Calculated properties

As measured, BiPO4 (P21/m) has a density of 6.323 g/cm³. With r2SCAN+rVV10, we obtain for high-temperature monoclinic bismuth orthophosphate a density of 6.34 g/cm³, an energy above competing phases of 10 meV/atom and a cohesive energy of 5.06 eV/atom.